compound  symmetry  theory  remark  mass per unit volume [g/cm³]  experimental value
LaSbOTe2  P4/nmm  r²SCAN+rVV10  -  6.33  -
AgBiCr4O14 (silver bismuth chromium oxide)  I4  r²SCAN  -  4.24  -
Ag2GeF7  C2/c  r²SCAN  -  4.34  -
Sr2CuF8  C2/m  r²SCAN  -  4.65  -
monoclinic WO2  P21/c  r²SCAN+U  -  10.46  density 10.82 g/cm³ (monoclinic, X-ray density)
Cd-Bi compound CdBi2  Pnnm  r²SCAN+rVV10  elastically unstable  9.63  -
Ba2Pd4ZnAs3 (barium palladium zinc arsenide)  P-4m2  r²SCAN  -  7.87  -
Cu2AuSbSe4  I-42m  r²SCAN  -  6.60  -
TiTa2Mo  P4/mmm  r²SCAN  -  12.2  -
C8H16B2CaN4  Ccce  r²SCAN+rVV10  -  1.23  -
WSb2O6  Aea2  r²SCAN  -  6.77  WSb2O6 (tungstibite, P21212): density 6.9 g/cm³ (single crystal)
Bi3AsTe3S3  R3m  r²SCAN+rVV10  -  6.83  -
Zr(SeO3)2  P-3m1  r²SCAN+rVV10  -  4.09  Zr(SeO3)2 (phase not stated): density 4.3 g/cm³
BiBO3  P2/c  r²SCAN  -  6.86  -
Hf-Pd-Pt-Al compound HfPdPtAl  F-43m  r²SCAN  -  12.9  -
Ni3Pt2Au  P4/mmm  r²SCAN  -  15.7  -